## InGaZnO4 in a low-density amorphous state at 4.75 g/cm³, O atom (bonded to 2 Ga and 1 Zn; 2.82 Å from the defect) at an O vacancy holding one H (charge +1; as H on metal; the missing O was bonded to 2 Ga and 1 Zn; nearest metals Ga at 1.7 Å, Ga at 1.9 Å, Zn at 2.3 Å, Ga at 3.6 Å and In at 3.8 Å)
LAK on r²SCAN geometries results
remark: such values missed their lab check; a learned potential made the glass
¹⁷O quadrupole coupling constant (C_Q): 5.02 MHz

## Ta at the symmetric (11-22)[1-100] tilt GB in Ru (hcp), substituted for Ru, areal solute concentration 4.23 atoms/nm²
PBEsol + Landauer transport results
remark: the same calculation in r2SCAN missed its lab check on pure metals' clean boundaries; may not be converged
impurity-induced excess boundary resistance (resistance × area): 0.164 fΩ m²
area-specific resistance: 0.558 fΩ m²
electron reflection coefficient R (mean): 48.2 %
ballistic Landauer conductance per unit area: 0.8650 ×10¹⁵ S/m²

## Br⁺ fragment ion production via e⁻ + MoBr3 → MoBr2 + Br⁺ + 2e⁻ in the gas phase
B2GP-PLYP-D3(BJ)//ωB97X-D3(BJ) results
remark: not checked against measurements
minimum energy thermochemically required for the reaction at 0 K: 15.10 eV

## c-silicon, interstitial Zr, spin magnetic moments of 3 and 2 μB in charge states +1 and 0, respectively
DD-r²SCAN results
remark: the spin is unsure
configuration coordinate displacement ΔQ for the +1/0 transition: 0.76 amu^½ Å
largest single-atom relaxation between charge states +1 and 0: 0.04 Å

## monoclinic HfO2 (space group P21/c), interstitial B, charge +1, atom: Hf with 7 O at 2.04 to 2.19 Å and 1 B at 2.57 Å, 2.6 Å from the defect
HSE06 ΔSCF on r²SCAN geometries results
remark: such values missed their lab check, which had only other elements; the frozen core may make Hf's shifts 10 to 20% too large
Hf 4f binding energy shift with respect to the pristine bulk: 0.43 eV

## zinc-blende GeSi, C incorporated on the Si sublattice, ordered model, charge q = 0, n_def = 1×10²⁰ cm⁻³
r²SCAN + T-matrix and Boltzmann transport results
remark: this method missed its lab check; the real, disordered material conducts heat much less well
mean phonon-defect scattering rate τ⁻¹ at 0.5 THz from the force-constant perturbation V_K alone: 0.0010 ns⁻¹
mean phonon-defect scattering rate τ⁻¹ at 1 THz from the force-constant perturbation V_K alone: 0.023 ns⁻¹
mean phonon-defect scattering rate τ⁻¹ at 1.5 THz from the force-constant perturbation V_K alone: 0.18 ns⁻¹
mean phonon-defect scattering rate τ⁻¹ at 2 THz from the force-constant perturbation V_K alone: 1.0 ns⁻¹
mean phonon-defect scattering rate τ⁻¹ at 3 THz from the force-constant perturbation V_K alone: 22 ns⁻¹
mean phonon-defect scattering rate τ⁻¹ at 4 THz from the force-constant perturbation V_K alone: 56 ns⁻¹

## amorphous phase of In-Ga-Zn-O with 2:1:3 cation stoichiometry, Zn atom (neighbours O at 1.87, 2.06 and 2.09 Å; H at 1.61 Å; nearest metal Zn at 2.70 Å; 1.61 Å from the defect) at interstitial H (charge -1; as H on metal; nearest metals Zn at 1.6 Å, Zn at 1.9 Å, Zn at 2.1 Å, Zn at 2.3 Å and Zn at 3.0 Å)
HSE06 on r²SCAN geometries results
remark: such values missed their lab check; a learned potential made the glass; usually not the lowest form at this charge; the sign means little, as η is near 1
⁶⁷Zn quadrupolar coupling constant C_Q: 39.2 MHz
asymmetry η_Q of the quadrupole coupling tensor: 0.93

## CH3CH2NHCH3* → CH3NHCH2CH2* + H* on Ni/Si-terminated NiSi(111)
rev-vdW-DF2 results
transition-state C–H bond length for the bond being broken: 1.63 Å
abs(ν_imag) at the TS, rigid slab: 1060 cm^-1
net Bader charge of the adsorbate at the transition state: -0.30 e
zero-point energy correction to the forward activation energy: -0.15 eV

## HfF4(AsH3) → HfF3(AsH3) + F (gas phase)
B2GP-PLYP-D3(BJ)//ωB97X-D3(BJ) results
remark: not checked against measurements
D_0: 7.00 eV

## aqueous half-reaction [VOF2(OH)(H2O)2] + H⁺ + e⁻ ⇌ [VOF2(H2O)3]
ωB97M-V/C-PCM//B3LYP-D4 with no outer waters results
remark: the same calculation in ωB97M-V/SMD missed its lab check
standard electrode potential vs SHE: 1.09 V

## vanadium–rubidium neutral-atom pair in isolation, lowest state found, impact parameter b = 0, vs. E_cm
scalar-relativistic LDA results
remark: not checked against measurements
distance of closest approach at 1000 eV: 0.564 Å
distance of closest approach at 3000 eV: 0.3893 Å

## the reaction MoO(EtCp)* → Mo(EtCp)* + O* on Mo(110)
r²SCAN+rVV10//rev-vdW-DF2 results
remark: this method puts whole depositions too far uphill
energy change of the surface reaction, each species adsorbed on its own: -0.01 eV

## polar o-HfO2 with 6.25% of the cations replaced by Ce, (111) film with ε_xx = ε_yy = -1% in the film plane, one quasirandom Hf30Ce2O64 supercell, monodomain, index 1 for the long axis, index 3 for the polarization direction relative to fluorite
DFT-PBEsol results
remark: not checked against measurements
out-of-plane d33,f of a substrate-clamped film: -2.62 pm/V

## 1st intermediate of aq. Ge-O cleavage by H3PO4 (Ge(OH)F2-OGe(OH)3, cluster model for GeO2), 3 further explicit waters, etchant at 1 mol/L, associative path; at this point: adduct
ωB97M-V/SMD//B3LYP-D4 results
Wiberg bond index of the Ge–O bond to the leaving group: 0.72
intrinsic atomic orbital partial charge on the central germanium atom: 1.83 e
IAO charge on the leaving O: -0.93 e

## third intermediate in the aqueous cleavage of the Si-O bond of Si(OH)3-OH by HF with acetic acid, 3 further explicit waters, etchant at 1 mol/L, its parts already together, associative path; at this point: adduct
ωB97M-V/SMD//B3LYP-D4 results
Wiberg bond index of the Si–O bond to the leaving group: 0.44
intrinsic atomic orbital partial charge on the central silicon atom: 1.94 e
IAO charge on the leaving O: -0.73 e
Si-F WBO (newly formed bond): 0.51

## gaseous Ge(NCO)4, name: tetrakis(isocyanato)germane
ωB97M-V//ωB97X-D3(BJ) results
Ge 4s component of the MO hosting the attached electron after geometry relaxation of the anion: 29 %
Ge 4p component of the MO hosting the attached electron after geometry relaxation of the anion: 25 %
N 2p component of the MO hosting the attached electron after geometry relaxation of the anion: 19 %
O 2p component of the MO hosting the attached electron after geometry relaxation of the anion: 11 %
C 2p component of the MO hosting the attached electron after geometry relaxation of the anion: 8 %
N 2s component of the MO hosting the attached electron after geometry relaxation of the anion: 6 %

## ZB Al0.67Sc0.33N containing 12.5% yttrium (cation basis), no applied stress, one SQS realization with cell contents Al26Sc16Y6N48
r²SCAN+rVV10 results
effective coordination number of N: 3.7
average length of bonds to N: 1.986 Å

## fluorine substituting for oxygen in amorphous indium gallium zinc oxide (In:Ga:Zn = 1:3:2), O site, d(O–Ga) = 1.86, 1.87, 2.19 Å and d(O–In) = 2.30 Å in the defect-free cell
DFT (r2SCAN) results
remark: a learned potential made the glass; not checked against measurements; one site in one model; the ion has left its site, so it's more like an interstitial near a neutral vacancy
transition level (+/-) below E_c: -0.44 eV

## beta-Ga2O3 (space group C2/m), Be on Ga's site next to interstitial H, charge +1, at a 4-fold site of Ga, C1 symmetry, atom: the defect's H, with 1 O as neighbours
DFT (r2SCAN) results
decrease in harmonic zero-point energy on replacing hydrogen with deuterium: 90 meV

## 4H-SiC (space group P63mc), Cl on C's site next to interstitial F, in its lowest form at each charge
hybrid DFT (HSE06) results
remark: not checked against measurements
relaxation volume of the defect with charge +1, electron chemical potential at the VBM: 18.9 Å³
V_rel (q = +1, E_F = CBM): 19.3 Å³
dE_f/dε_∥ ((001) biaxial strain, tension positive, charge state +1, E_F = E_VBM): -504 meV/%
strain derivative of the defect formation energy for uniaxial stress along [100] (tensile strain positive), charge state +1, E_F at the VBM, minimum over defect orientations: -223 meV/%
maximum strain derivative of the defect formation energy over orientations, uniaxial tension along [100], charge state +1, Fermi level at the VBM: -177 meV/%

## HI on Si-terminated CoSi2(111) with 7.2 I atoms per nm² preadsorbed, supercell area of 1.12 nm²
rev-vdW-DF2 results
q_Bader(ads): -0.07 e
adsorbate-induced work function change: 0.10 eV
harmonic ν_max of the adsorbate: 1804 cm^-1

## wurtzite gallium nitride (space group P63mc), Co incorporated on the Ga sublattice, spin magnetic moments of 5 and 4 μB in charge states +1 and 0, respectively
DFT (r2SCAN) results
remark: this method missed its lab check
donor level (+/0) above E_v: 0.14 eV
donor level (+/0) below E_c: 2.23 eV

## reaction Mo((CH3)3CN)(N(CH3)2)2* → Mo(N(CH3)2)2* + (CH3)3CN* on Si-terminated hexagonal MoSi2(10-11)
harmonic transition-state theory on rev-vdW-DF2 results
remark: this method missed its lab check on barriers; the saddle has no imaginary mode on a rigid slab
log10 of the rate constant of the forward reaction in s⁻¹ at 200 °C: 8.6
log10 of the rate constant of the forward reaction in s⁻¹ at 300 °C: 9.4
log10 of the rate constant of the forward reaction in s⁻¹ at 400 °C: 9.9
log10 of the reverse rate constant in s⁻¹ at 300 °C, per site at unit coverages: 0.9

## Cu (space group Fm-3m), Mg on Cu's site
LAK + defect scattering theory results
residual resistivity increase per at.% of defects, dilute limit: 0.600 μΩ cm per at.%